DFT results

RPBE//rev-vdW-DF2 predicts that the NH₃* → NH₂* + H* step on ruthenium(0001) carrying 3.1 preadsorbed N,N'-dimethylacetamidinate (Me-amd) ligands per nm² (1.59 nm² cell, Me-amd: N,N'-dimethylacetamidinate) (remark: the clean surface's cell may differ in width) has a coverage-induced shift of the transition-state energy from its clean-surface value, both relative to the gas phase of 0.78 eV.